With v2-sregTM, we obtain for BaAuZn2Pb intermetallic (I4mm, #107) a D(E) averaged from about 0.2 eV below to about 0.2 eV above E_F of 0.416 states/eV per atom.

Calculations on Ba2SnBi2 (Immm) with PBEsol yield a D(E) averaged from about 0.2 eV below to about 0.2 eV above E_F of 0.514 states/eV per atom.

Calculations on Pt2Si (I4/mmm) (+2.4% biaxial strain in the (100) plane) with r²SCAN yield a D(E) averaged from about 0.2 eV below to about 0.2 eV above E_F of 0.235 states/eV per atom, an average Fermi velocity of 11.48 10⁵ m/s, an E_strained − E_unstrained of 12.48 meV/atom and an average of the two in-plane principal stresses (tension taken as positive) of 4.848 GPa.

Calculations on Nb4CrMoB4 (P4/m) (on the lattice of Nb4CrCuB4) with OFR2 yield a D(E) averaged from about 0.2 eV below to about 0.2 eV above E_F of 0.332 states/eV per atom.

Calculations on BaMgCu (P4/nmm) (+2% biaxial strain in the (001) plane) with HSE06 yield a D(E) averaged from about 0.2 eV below to about 0.2 eV above E_F of 0.647 states/eV per atom.

Calculations on Ti2MnRu3 intermetallic (P4/mmm, #123) (on the lattice of V2MnRu3) with PBEsol yield a D(E) averaged from about 0.2 eV below to about 0.2 eV above E_F of 0.748 states/eV per atom, a spin polarization P close to the Fermi level of 66.23 %, a largest single-site spin moment (m_max) of 2.885 Bohr magnetons, a MAE (positive for easy axis) of -0.031 meV/atom, a magnetocrystalline anisotropy energy density (positive for an easy axis) of -0.378 MJ/m³ and a M_orb for the most magnetic atomic species of 0.017 Bohr magnetons.

With AM05, we obtain for the zirconium cobalt antimonide ZrCo2Sb2 (P-3m1, #164) a D(E) averaged from about 0.2 eV below to about 0.2 eV above E_F of 0.844 states/eV per atom.

With PBEsol, we obtain for OsCoSn4 intermetallic (I422, #97) a D(E) averaged from about 0.2 eV below to about 0.2 eV above E_F of 0.567 states/eV per atom.

Calculations on BaMg2LaNi intermetallic (P4/mmm, #123) with N12-SX yield a D(E) averaged from about 0.2 eV below to about 0.2 eV above E_F of 0.416 states/eV per atom.

Calculations on Nb8Os intermetallic (I4/mmm, #139) with r²SCAN yield a D(E) averaged from about 0.2 eV below to about 0.2 eV above E_F of 0.986 states/eV per atom.

With HSE06, we obtain for Pt3Sn (Fm-3m) a D(E) averaged from about 0.2 eV below to about 0.2 eV above E_F of 0.333 states/eV per atom and an average Fermi velocity of 10.51 10⁵ m/s.

Calculations on the palladium platinum antimonide PdPt2Sb2 (R-3m, #166) (+2% uniaxial strain along [11-20], other dimensions held) with SG4 yield a D(E) averaged from about 0.2 eV below to about 0.2 eV above E_F of 0.374 states/eV per atom, an E_strained − E_unstrained of 4.277 meV/atom and a stress along the uniaxial loading direction (positive for tension) of 3.429 GPa.

With optB88-vdW, we obtain for RuRhCo2Al4 intermetallic (I4/mmm, #139) a D(E) averaged from about 0.2 eV below to about 0.2 eV above E_F of 0.281 states/eV per atom.

With PBEsol, we obtain for CrB-type ScSi (+2% biaxial strain in the (100) plane) a D(E) averaged from about 0.2 eV below to about 0.2 eV above E_F of 0.567 states/eV per atom, an average Fermi velocity of 4.060 10⁵ m/s, an E_strained − E_unstrained of 9.635 meV/atom and an average of the two in-plane principal stresses (tension taken as positive) of 4.081 GPa.

Calculations on PdAuSn6 (R-3) (on the lattice of NiAuSn6) with PBEsol yield a D(E) averaged from about 0.2 eV below to about 0.2 eV above E_F of 0.396 states/eV per atom.

Calculations on Ag6Cu2Zn intermetallic (Fmmm, #69) with HSE12s yield a D(E) averaged from about 0.2 eV below to about 0.2 eV above E_F of 0.246 states/eV per atom.